Computed values

According to DFT (r2SCAN), largely disordered Mg3Re on amorphous HfO2 with 4.5 O/nm² between them (remark: a learned potential made the glass) has a Φ_m,vac (separated metal slab) of 3.866 eV.
According to DFT (r2SCAN), a RhTl electrode on a-HfSiO4 (remark: a learned potential made the glass) has a Φ_m,vac (separated metal slab) of 3.682 eV and a work of adhesion W_ad for rigid separation of 0.266 J m-2.
At the DFT (r2SCAN) level, crystalline TiZrC2 on amorphous Al2O3 with 4.5 O/nm² between them (remark: a learned potential made the glass) shows a Φ_m,vac (separated metal slab) of 4.544 eV.
According to DFT (r2SCAN), a Zn3Bi electrode on a-ZrO2 (remark: a learned potential made the glass) has a Φ_m,vac (separated metal slab) of 4.133 eV and a work of adhesion W_ad for rigid separation of 0.591 J m-2.
According to DFT (r2SCAN), a crystalline HfWC2 electrode on a-HfO2 (remark: a learned potential made the glass) has a Φ_m,vac (separated metal slab) of 3.441 eV and a work of adhesion W_ad for rigid separation of 2.073 J m-2.
According to DFT (r2SCAN), a largely disordered Al3Au electrode on a-Al2O3, with 2 interfacial O atoms per nm² (remark: a learned potential made the glass) has a Φ_m,vac (separated metal slab) of 4.586 eV and a work of adhesion W_ad for rigid separation of 2.797 J m-2.
At the DFT (r2SCAN) level, a Ta3Rh electrode on a-ZrO2 (remark: a learned potential made the glass) shows a Φ_m,vac (separated metal slab) of 4.068 eV and a work of adhesion W_ad for rigid separation of 3.424 J m-2.
According to DFT (r2SCAN), a crystalline TiAlN2 electrode on a-HfO2, with 2 interfacial O atoms per nm² (remark: a learned potential made the glass) has a Φ_m,vac (separated metal slab) of 4.581 eV and a work of adhesion W_ad for rigid separation of 4.046 J m-2.
According to DFT (r2SCAN), a largely disordered IrLu electrode on a-HfO2, with 7 interfacial O atoms per nm² (remark: a learned potential made the glass) has a Φ_m,vac (separated metal slab) of 3.942 eV.
At the DFT (r2SCAN) level, an Ir3Co electrode on a-HfO2 (remark: a learned potential made the glass) shows a Φ_m,vac (separated metal slab) of 4.988 eV and a work of adhesion W_ad for rigid separation of 1.985 J m-2.
According to DFT (r2SCAN), crystalline Zr on amorphous Al2O3 with 2 O/nm² between them (remark: a learned potential made the glass) has a Φ_m,vac (separated metal slab) of 3.736 eV and a work of adhesion W_ad for rigid separation of 3.324 J m-2.
At the DFT (r2SCAN) level, a crystalline W3HfC4 electrode on a-HfO2, with 4.5 interfacial O atoms per nm² (remark: a learned potential made the glass) shows a Φ_m,vac (separated metal slab) of 5.099 eV.
According to DFT (r2SCAN), a crystalline MoZrN2 electrode on a-ZrO2, with 2 interfacial O atoms per nm² (remark: a learned potential made the glass) has a Φ_m,vac (separated metal slab) of 4.887 eV and a work of adhesion W_ad for rigid separation of 4.370 J m-2.
According to DFT (r2SCAN), a crystalline Zr3WC4 electrode on a-Al2O3, with 7 interfacial O atoms per nm² (remark: a learned potential made the glass) has a Φ_m,vac (separated metal slab) of 4.703 eV.
At the DFT (r2SCAN) level, Al3Fe on amorphous ZrO2 (remark: a learned potential made the glass) shows a Φ_m,vac (separated metal slab) of 4.119 eV and a work of adhesion W_ad for rigid separation of 2.097 J m-2.
At the DFT (r2SCAN) level, a crystalline W3Ta electrode on a-HfO2 (remark: a learned potential made the glass) shows a Φ_m,vac (separated metal slab) of 4.011 eV and a work of adhesion W_ad for rigid separation of 3.582 J m-2.